At the DFT (r2SCAN) level, hexagonal TiB2 (space group P6/mmm) (AlB2-type, (0001)[1-100] shear, other stress components relaxed) shows a distance between the Ti-B neighbours that the load stretches most (at 0% shear strain) of 2.376 Å, a distance between the Ti-B neighbours that the load stretches most (at 1.4% shear strain) of 2.393 Å, a distance between the Ti-B neighbours that the load stretches most (at 3.5% shear strain) of 2.420 Å, a distance between the Ti-B neighbours that the load stretches most (at 7% shear strain) of 2.468 Å, a distance between the Ti-B neighbours that the load stretches most (at 10.5% shear strain) of 2.520 Å and a distance between the Ti-B neighbours that the load stretches most (at 14% shear strain) of 2.575 Å.